{"compound": "short-circuited IrAl(110)/wurtzite AlN(0001)/IrAl(110) capacitor", "system": "8 cation planes thick, CsCl-type IrAl strained to fit the film, abrupt single-domain model, polarized from bottom to top, with one N moved from the film's outermost layer into the electrode at the bottom interface, one per 83 Å², neutral cell", "method": "r²SCAN+rVV10", "remark": "not checked against measurements; the electrode is strained by up to 5.8%; an electrode reconstructed", "reaction energy for nitrogen transfer from the film into the electrode [eV]": 3.55, "number of electrons donated by the defect to the bottom electrode's own atoms (Bader analysis)": 0.22, "number of electrons donated by the defect to the top electrode's own atoms (Bader analysis)": 0.00, "Bader charge of the moved N [e]": -1.65, "depth of the moved N past the electrode's first metal plane [Å]": 1.25}
{"compound": "short-circuited MoSi2(110)/wurtzite AlN(0001)/MoSi2(110) capacitor", "system": "8 cation planes thick, tetragonal MoSi2 strained to fit the film, abrupt single-domain model, polarized from bottom to top, with one N moved from the film's outermost layer into the electrode at the bottom interface, one per 75 Å², neutral cell", "method": "LDA on r²SCAN+rVV10 geometries", "remark": "not checked against measurements; an electrode reconstructed", "reaction energy for nitrogen transfer from the film into the electrode [eV]": 3.19}